Computed values

Zr₂ScIr₆Co₃ [C2/m]; r2SCAN+rVV10; magnetic moment 0.59 μB per atom
K₆InTe₄Cl [P6₃mc], I_Te (4-fold site), 1 out of 8; HSE06 hybrid DFT (remark: doubtful: it includes the strain energy of another functional's geometry); substitution energy 0.39 eV
CaMg₃O₄ [Pmmm], neutral Oᵢ, 32 atoms per supercell; HSE06 hybrid DFT; calculated widest gap near the Fermi level 6.079 eV; calculated gap between filled and empty levels 6.079 eV
AgRa₂ReS₄O₂ [I4/mmm]; PET-MAD-S 1.6 (machine-learned potential) (remark: doubtful: the cell and its end members may not have kept one structure); energy of mixing from AgRa2ReO6 and AgRa2ReS6 in the Fm-3m structure -45.71 meV/atom
Li8Rh4AlGa3 [P-43m]; MS-PBEl; density of states within about 0.4 eV of the Fermi level 0.311 states/eV per atom
TlGaSe₂(100) surface [I4/mcm], film thickness 11.9 Å; r2SCAN meta-GGA; mean distance to the nearest neighbour 2.633 Å; distance between the film's outermost nuclei 10.60 Å; shortest distance between two atoms 2.412 Å
MnFe2Pd4Ni5 [P4/mmm], Zn substituting for Mn, 1 in 4; r2SCAN meta-GGA; density of states within about 0.4 eV of the Fermi level 0.611 states/eV per atom; spin polarisation near the Fermi level -49.63 %; net spin moment of the cell 55.42 μB; largest spin moment on one atom 3.651 μB
Mg₃Zn₈Al [R3m]; r2SCAN meta-GGA; lattice constant a 5.130 Å; lattice constant c 25.01 Å